DFT results

When the reaction BH3(g) → BH2* + H* (dissociative adsorption) at the two atoms of one dimer (bare Si and bare Si) on adsorbate-free Si(001)-(2×1) strained biaxially by +3.0% in the surface plane (2.51 nm² surface cell) is calculated with r2SCAN+rVV10 (remark: this method missed its lab check on barriers), the activation barrier relative to the adsorbed state is 0.08 eV, the apparent activation energy (TS relative to the separated reactants) is -2.19 eV and the reverse activation energy is 0.03 eV.
When the etch step (*NH)(*O)2SiF + HF(g) + HF(g) → (*O)2SiF2···*NH2 + HF(g) (HF adding across the Si-N back bond, with a second HF as the proton's relay; NH in place of one of the site's O neighbours) on α-cristobalite SiO2(101) with 4.9 single silanols per nm² (1.63 nm² cell) is calculated with ωB97M-V//r2SCAN+rVV10 with a CCSD(T) cluster correction (remark: r2SCAN+rVV10 missed its lab check on barriers), the activation barrier relative to the adsorbed state is 0.67 eV, the energy of the transition state relative to the isolated reactants is -0.18 eV and the reverse reaction barrier with the products still adsorbed is 0.47 eV.